Simulation summary

Formula & Symmetry & Method & Result \\
\hline
rhombohedral MgSO3 & R-3 & vdW-DF3-opt2 & calculated excess of a free layer's least direct gap over its band gap 0.20 eV; depth of a free layer's highest filled level below the vacuum's 6.56 eV; step in the vacuum level across a free layer 0.00 eV; calculated excess of a free layer's band gap over the crystal's 0.60 eV; net moment of a free layer 0 μB per nm² \\
FeV2SbO8 & Imm2 & r2SCAN+U & net moment 0.00 μB per atom \\